DFT results

HSE06 on r²SCAN geometries run on amorphous In-Zn mixed oxide with a molar In-to-Zn ratio of 1:5, Zn atom (bonded to 4 O; 3.56 Å from the defect) at an O vacancy (charge +2; the missing O was bonded to 2 In and 2 Zn; nearest metals Zn at 2.0 Å, In at 2.4 Å, Zn at 2.6 Å, In at 2.9 Å and Zn at 3.3 Å) (remark: such values missed their lab check; a learned potential made the glass) finished: quadrupole coupling C_Q of ⁶⁷Zn = 10.8 MHz